At the LDA level, alpha-germanium telluride (at p = 1.5 GPa) shows a calculated smallest direct gap of 0.321 eV.
At the PBEsol level, MgBNi3 (Pm-3m) (remark: without LO-TO splitting) shows a top optical phonon of 667 cm⁻¹.
At the PET-OMat-S (machine-learned potential) level, Al2AsP (P-4m2) shows a volume of 22.2 Å³ per atom.
According to r2SCAN, VNb2CN2 (I4/mmm) has an energy of formation of -0.97 eV per atom.
At the PBEsol+D3(BJ) level, wurtzite silicon carbide (under biaxial strain of +1% in the (0001) plane) shows an energy relative to the unstrained cell of 3.859 meV/atom and a mean in-plane stress, positive in tension of 5.893 GPa.
According to PBEsol, AlB2-type yttrium diboride has an elastic Debye temperature of 796.4 K.
At the PET-OMat-S (machine-learned potential) level, Zn2AuGe (F-43m) shows a lowest optical phonon at the zone centre (negative if imaginary) of 66.02 cm⁻¹.
According to GW (G₀W₀@PBE), rock salt calcium telluride (Fm-3m) (+2% (001) biaxial strain, out-of-plane dimension fixed) has a calculated smallest direct gap of 4.011 eV.